Formula	Symmetry	Theory	Result	experiment
BaAs2O6	Fd-3m, no. 227	r2SCAN meta-GGA	crystallographic density Dx 5.91 g/cm3; energy relative to the most stable decomposition products 83 meV atom⁻¹; cohesive energy Ec 4.56 eV atom⁻¹	-
iron indium nitride Fe3InN	Pm-3m, no. 221	r2SCAN meta-GGA	crystallographic density Dx 8.12 g/cm3; energy relative to the most stable decomposition products 89 meV atom⁻¹; cohesive energy Ec 4.22 eV atom⁻¹; DOS(EF) 0.17 per eV per atom	-
magnesium iron indium oxide MgFeInO4	P2/m, no. 10	r2SCAN+U	crystallographic density Dx 5.21 g/cm3	-
barium palladium molybdenum telluride Ba2PdMoTe4	P-1, no. 2	r2SCAN meta-GGA	crystallographic density Dx 5.97 g/cm3; energy relative to the most stable decomposition products 90 meV atom⁻¹; cohesive energy Ec 4.00 eV atom⁻¹; DOS(EF) 0.14 per eV per atom	-
yttrium scandium phosphide Y3ScP4	C2/m, no. 12	r2SCAN meta-GGA	crystallographic density Dx 4.13 g/cm3; energy relative to the most stable decomposition products 21 meV atom⁻¹; cohesive energy Ec 5.55 eV atom⁻¹; DOS(EF) 0.08 per eV per atom	-
Fe2SBr2	Pnma	r2SCAN+rVV10	crystallographic density Dx 4.11 g/cm3; energy relative to the most stable decomposition products 19 meV atom⁻¹; cohesive energy Ec 3.79 eV atom⁻¹	-
BaW2O7	P21/c	r2SCAN meta-GGA	crystallographic density Dx 7.46 g/cm3; energy relative to the most stable decomposition products 35 meV atom⁻¹; cohesive energy Ec 6.40 eV atom⁻¹	-
niobium iron boride NbFe2B4	Immm, no. 71	r2SCAN meta-GGA	crystallographic density Dx 6.77 g/cm3; energy relative to the most stable decomposition products 34 meV atom⁻¹; cohesive energy Ec 6.22 eV atom⁻¹; DOS(EF) 0.33 per eV per atom	-
Ge3N4	P31c	r2SCAN meta-GGA	crystallographic density Dx 5.24 g/cm3; energy relative to the most stable decomposition products -155 meV atom⁻¹; cohesive energy Ec 4.56 eV atom⁻¹	density = 5.25 g/cm³ (α)
Zn2OS	I-42d, no. 122	r2SCAN+rVV10	crystallographic density Dx 4.93 g/cm3; energy relative to the most stable decomposition products 62 meV atom⁻¹; cohesive energy Ec 3.58 eV atom⁻¹	-
Y2Ni2O5	P21/c	r2SCAN+U	crystallographic density Dx 5.76 g/cm3; energy relative to the most stable decomposition products 156 meV atom⁻¹	-
strontium copper scandium fluoride SrCuScF6	P-1, no. 2	r2SCAN meta-GGA	crystallographic density Dx 4.09 g/cm3; energy relative to the most stable decomposition products 89 meV atom⁻¹; cohesive energy Ec 5.20 eV atom⁻¹	-
Zn3PtPdIrCoCr	P4mm, no. 99	r2SCAN meta-GGA	crystallographic density Dx 12.50 g/cm3; energy relative to the most stable decomposition products 60 meV atom⁻¹; cohesive energy Ec 4.03 eV atom⁻¹; DOS(EF) 0.30 per eV per atom	-
ZrO7N2	P-31c, no. 163	r2SCAN+rVV10	crystallographic density Dx 3.24 g/cm3; energy relative to the most stable decomposition products 206 meV atom⁻¹; cohesive energy Ec 4.66 eV atom⁻¹	-
rhodium zinc silicide Rh4Zn3Si	R-3m, no. 166	r2SCAN meta-GGA	crystallographic density Dx 10.14 g/cm3; cohesive energy Ec 4.51 eV atom⁻¹; DOS(EF) 0.275 per eV per atom	-
iridium vanadium oxide IrVO3	Pm, no. 6	r2SCAN+U	crystallographic density Dx 9.07 g/cm3; energy relative to the most stable decomposition products 75 meV atom⁻¹; DOS(EF) 0.28 per eV per atom	-